DFT results

crystal & space group & case & theory & result & observed \\
\hline
ordered Ca₂Sb₀.₅As₀.₅ & I4mm, tetragonal & - & r2SCAN & lattice parameter a 4.671 angstrom; cell parameter along the c axis 16.29 angstrom; mass density 3.335 g/cm³; mean nearest-neighbor separation 3.083 angstrom & - \\
Zr₃Sn & Fm3̄m, cubic & - & PBEsol & lattice parameter a 6.991 angstrom; mass density 7.628 g/cm³; mean nearest-neighbor separation 3.027 angstrom; shortest Sn–neighbor distance in the first coordination shell 3.027 angstrom; longest center-to-vertex distance in the Sn coordination polyhedron 3.027 angstrom & - \\
NbWV2O8 & P2/m & +1.5% uniaxial strain along [100] & PBE & lattice parameter a 4.819 angstrom; lattice constant b 2.927 angstrom; cell parameter along the c axis 9.409 angstrom; mass density 6.341 g/cm³; mean nearest-neighbor separation 1.973 angstrom; shortest O–neighbor distance in the first coordination shell 1.936 angstrom & - \\
BaSnO3 & Imma & started as Imma & PBEsol & lattice parameter a 5.831 angstrom; lattice constant b 8.247 angstrom; cell parameter along the c axis 5.831 angstrom; mass density 7.202 g/cm³; mean nearest-neighbor separation 2.230 angstrom; minimum Sn–neighbor distance d_min 2.062 angstrom & BaSnO3 (cubic perovskite, Pm-3m): density 7.23 g/cm³ (calculated from measured lattice constant) \\
Fe₃Co₁₀Pt & P3m1, trigonal & - & PBEsol & lattice parameter a 2.509 angstrom; cell parameter along the c axis 28.34 angstrom; mass density 10.23 g/cm³; mean nearest-neighbor separation 2.447 angstrom & - \\
Cu₂NiSn & Amm2, orthorhombic & ε_[010] = +1.2%, uniaxial & PBEsol & lattice parameter a 4.237 angstrom; lattice constant b 5.498 angstrom; cell parameter along the c axis 9.165 angstrom; mass density 9.472 g/cm³; mean nearest-neighbor separation 2.563 angstrom; shortest Cu–neighbor distance in the first coordination shell 2.508 angstrom & - \\
TiTaWSi₆ & P2, monoclinic & ε_[001] = -3%, uniaxial & r2SCAN & lattice parameter a 4.690 angstrom; lattice constant b 6.527 angstrom; cell parameter along the c axis 4.574 angstrom; mass density 7.881 g/cm³; mean nearest-neighbor separation 2.528 angstrom; shortest W–neighbor distance in the first coordination shell 2.562 angstrom & - \\
AgNO₃ & R3̄c, rhombohedral & - & PBE & lattice parameter a 5.213 angstrom; cell parameter along the c axis 17.71 angstrom; mass density 4.061 g/cm³; mean nearest-neighbor separation 1.518 angstrom & a = 5.174, c = 17.018 Å (calcite type (NaNO3 structure), hexagonal cell, 483 K); AgNO3 (Pbca): density 4.352 g/cm³ (292 K) \\
GeSiN₂O & Cm, monoclinic & ε_[010] = -1.5%, uniaxial & PBE & lattice parameter a 5.702 angstrom; lattice constant b 9.030 angstrom; cell parameter along the c axis 5.044 angstrom; mass density 3.702 g/cm³; mean nearest-neighbor separation 1.717 angstrom; shortest Si–neighbor distance in the first coordination shell 1.639 angstrom & - \\
W₃Al & Pm3̄n, cubic & - & PBEsol & lattice parameter a 4.954 angstrom; mass density 15.80 g/cm³; mean nearest-neighbor separation 2.550 angstrom & - \\
RuCoSi₄ & P4/mmm, tetragonal & - & PBE & lattice parameter a 3.739 angstrom; cell parameter along the c axis 5.968 angstrom; mass density 5.421 g/cm³; mean nearest-neighbor separation 2.336 angstrom & - \\
InGaAlN3 & Cm & +2% uniaxial strain along [100] & PBE & lattice parameter a 12.35 angstrom; lattice constant b 3.282 angstrom; cell parameter along the c axis 7.867 angstrom; mass density 5.472 g/cm³; mean nearest-neighbor separation 1.976 angstrom; shortest Ga–neighbor distance in the first coordination shell 1.968 angstrom & - \\
TaWMo & Fmm2 & -3% uniaxial strain along [100] & PBE & lattice parameter a 3.115 angstrom; lattice constant b 4.636 angstrom; cell parameter along the c axis 13.66 angstrom; mass density 15.51 g/cm³; mean nearest-neighbor separation 2.728 angstrom; shortest Mo–neighbor distance in the first coordination shell 2.702 angstrom & - \\
SrMnSi₂O₇ & Cmcm, orthorhombic & - & PBE+U & lattice parameter a 5.350 angstrom; lattice constant b 14.78 angstrom; cell parameter along the c axis 7.084 angstrom & - \\
Nb₂WMoSe₈ & Pmm2, orthorhombic & ε_biax = -1% in the (010) plane & r2SCAN+D3(BJ) & lattice parameter a 3.344 angstrom; lattice constant b 12.91 angstrom; cell parameter along the c axis 5.794 angstrom; mass density 7.288 g/cm³; mean nearest-neighbor separation 2.538 angstrom; shortest Se–neighbor distance in the first coordination shell 2.520 angstrom & - \\
CaLa₂FeO₆ & R3̄, rhombohedral & ε_[0001] = +0.5%, uniaxial & PBEsol & lattice parameter a 5.757 angstrom; cell parameter along the c axis 13.29 angstrom; mass density 6.136 g/cm³; mean nearest-neighbor separation 2.025 angstrom; shortest Fe–neighbor distance in the first coordination shell 1.891 angstrom; longest center-to-vertex distance in the Fe coordination polyhedron 1.891 angstrom & - \\
IrCu₂ & P3̄m1, trigonal & ε_biax = -4.5% in the (0001) plane & PBE & lattice parameter a 2.544 angstrom; cell parameter along the c axis 6.608 angstrom; mass density 14.32 g/cm³; mean nearest-neighbor separation 2.544 angstrom; longest center-to-vertex distance in the Cu coordination polyhedron 2.696 angstrom; perpendicular strain ε_⊥ along the (0001) normal 3.518 % & - \\
W₂Mo₂Se₃Te₅ & P3m1, trigonal & ε_[0001] = -2%, uniaxial & rev-vdW-DF2 & lattice parameter a 3.450 angstrom; cell parameter along the c axis 26.87 angstrom; mass density 8.601 g/cm³; mean nearest-neighbor separation 2.656 angstrom; shortest Mo–neighbor distance in the first coordination shell 2.561 angstrom; longest center-to-vertex distance in the Mo coordination polyhedron 2.723 angstrom & - \\
Sr₅Mn₂CrO₁₀ & I4/mmm, tetragonal & - & PBE+U & lattice parameter a 5.396 angstrom; cell parameter along the c axis 17.19 angstrom & - \\
TaTiS₂Se₂ & C2/m, monoclinic & - & PBE+D3(BJ) & lattice parameter a 13.11 angstrom; lattice constant b 3.400 angstrom; cell parameter along the c axis 5.896 angstrom; mass density 6.342 g/cm³; mean nearest-neighbor separation 2.475 angstrom; lattice parameter β (conventional cell) 116.0 ° & - \\
Er₃Fe₇C₂ & P6₃/mmc, hexagonal & - & PBE & lattice parameter a 5.110 angstrom; cell parameter along the c axis 13.88 angstrom & - \\
MnFe₂NiO₆ & P1̄, triclinic & - & PBE+U & lattice parameter a 5.096 angstrom; lattice constant b 5.288 angstrom; cell parameter along the c axis 7.635 angstrom & - \\
Y₂O₃ & P4̄2₁c, tetragonal & - & r2SCAN & lattice parameter a 7.769 angstrom; cell parameter along the c axis 5.905 angstrom; mass density 4.209 g/cm³; mean nearest-neighbor separation 2.164 angstrom; shortest Y–neighbor distance in the first coordination shell 2.158 angstrom; longest center-to-vertex distance in the Y coordination polyhedron 2.334 angstrom & Y2O3 (phase not stated): density 5.061 g/cm³ (single crystal, 108 K) \\
Cd2HgSeTe2 & P3m1 & - & r2SCAN & lattice parameter a 4.562 angstrom; cell parameter along the c axis 11.10 angstrom; mass density 6.306 g/cm³; mean nearest-neighbor separation 2.750 angstrom; shortest Te–neighbor distance in the first coordination shell 2.817 angstrom; longest center-to-vertex distance in the Te coordination polyhedron 2.841 angstrom & - \\
Fe₆CoPt & P4/mmm, tetragonal & - & PBEsol & lattice parameter a 4.042 angstrom; cell parameter along the c axis 5.765 angstrom; mass density 10.38 g/cm³; mean nearest-neighbor separation 2.461 angstrom; shortest Co–neighbor distance in the first coordination shell 2.438 angstrom; longest center-to-vertex distance in the Co coordination polyhedron 2.438 angstrom & - \\
In₂AlGaO₆ & Cm, monoclinic & ε_biax = -0.8% in the (001) plane & PBEsol & lattice parameter a 11.98 angstrom; lattice constant b 3.143 angstrom; cell parameter along the c axis 5.992 angstrom; mass density 6.255 g/cm³; mean nearest-neighbor separation 1.925 angstrom; shortest Ga–neighbor distance in the first coordination shell 1.825 angstrom & - \\
LuInO2Se & P2/m & at 10 GPa & PBEsol & lattice parameter a 4.217 angstrom; lattice constant b 3.346 angstrom; cell parameter along the c axis 5.981 angstrom; mass density 8.277 g/cm³; mean nearest-neighbor separation 2.199 angstrom; average Lu-site bond length (2 nearest neighbors) 2.058 angstrom & - \\
Ti₈CN₇ & Cmmm, orthorhombic & ε_biax = +3% in the (001) plane & r2SCAN & lattice parameter a 6.190 angstrom; lattice constant b 12.39 angstrom; cell parameter along the c axis 4.197 angstrom; mass density 5.087 g/cm³; mean nearest-neighbor separation 2.099 angstrom; shortest C–neighbor distance in the first coordination shell 2.099 angstrom & - \\
Be₃AlPBi₂ & P6̄m2, hexagonal & external pressure of 2 GPa & PBE & lattice parameter a 3.778 angstrom; cell parameter along the c axis 11.04 angstrom; mass density 6.121 g/cm³; mean nearest-neighbor separation 2.369 angstrom; shortest P–neighbor distance in the first coordination shell 2.088 angstrom; longest center-to-vertex distance in the P coordination polyhedron 2.181 angstrom & - \\
CrVO₄ & Cmmm, orthorhombic & ε_[001] = -3%, uniaxial & PBE & lattice parameter a 6.419 angstrom; lattice constant b 6.491 angstrom; cell parameter along the c axis 2.795 angstrom; mass density 4.760 g/cm³; mean nearest-neighbor separation 1.902 angstrom; shortest O–neighbor distance in the first coordination shell 1.902 angstrom & - \\
CaZn3O4 & Fmm2 & I-4 order & r2SCAN & lattice parameter a 6.777 angstrom; lattice constant b 6.781 angstrom; cell parameter along the c axis 9.090 angstrom; mass density 4.774 g/cm³; mean nearest-neighbor separation 2.010 angstrom & - \\
SnO & - & nanosheet & PBEsol & lattice parameter a 3.769 angstrom; mean nearest-neighbor separation 2.221 angstrom; geometric thickness (center to center of the outermost atoms) 2.351 angstrom & - \\